Calculated properties

Task: estimate the GGA-PBEsol result for IrPtNi<sub>2</sub>Al<sub>4</sub> (space group I4mm).
Answer: C33 220.1 GPa, C44 115.9 GPa, isotropic Poisson ratio (VRH) 0.357, longitudinal wave velocity of the polycrystalline aggregate 5.306 km/s, aggregate shear-wave velocity V<sub>S</sub> 2.505 km/s and θ<sub>D</sub> from elastic constants 357.5 K